Computed values

Calculations on Zr3Al2 (P42/mnm) with DFT-r2SCAN yield an optical reflectivity R at 450 nm of 45 %, an optical reflectivity R at 550 nm of 44 %, an optical reflectivity R at 633 nm of 46 % and an optical reflectivity R at 650 nm of 48 %. Calculations on Pd2RhSi (Fmmm, no. 69) with DFT-r2SCAN yield an optical reflectivity R at 450 nm of 58 %, an optical reflectivity R at 550 nm of 59 %, an optical reflectivity R at 633 nm of 60 % and an optical reflectivity R at 650 nm of 60 %. With DFT-r2SCAN, we obtain for GdFe4Al8 (I4/mmm, no. 139) an optical reflectivity R at 450 nm of 48 %, an optical reflectivity R at 550 nm of 47 %, an optical reflectivity R at 633 nm of 52 % and an optical reflectivity R at 650 nm of 52 %. Calculations on Ti2Pd3Au3 (R32, no. 155) with DFT-r2SCAN yield an optical reflectivity R at 450 nm of 54 %, an optical reflectivity R at 550 nm of 46 %, an optical reflectivity R at 633 nm of 50 % and an optical reflectivity R at 650 nm of 52 %. Calculations on Ga5Sn2 (C2/m, no. 12) with DFT-r2SCAN yield an optical reflectivity R at 450 nm of 81 %, an optical reflectivity R at 550 nm of 81 %, an optical reflectivity R at 633 nm of 78 % and an optical reflectivity R at 650 nm of 78 %. Calculations on TmIr2 (Fd-3m, no. 227) with DFT-r2SCAN yield an optical reflectivity R at 450 nm of 66 %, an optical reflectivity R at 550 nm of 67 %, an optical reflectivity R at 633 nm of 66 % and an optical reflectivity R at 650 nm of 65 %. Calculations on HfMo7 (Im-3m, no. 229) with DFT-r2SCAN yield an optical reflectivity R at 450 nm of 61 %, an optical reflectivity R at 550 nm of 62 %, an optical reflectivity R at 633 nm of 63 % and an optical reflectivity R at 650 nm of 63 %. With r²SCAN+rVV10, we obtain for NbRuTe (R-3m, no. 166) an optical reflectivity R at 450 nm of 48 %, an optical reflectivity R at 550 nm of 45 %, an optical reflectivity R at 633 nm of 44 % and an optical reflectivity R at 650 nm of 44 %.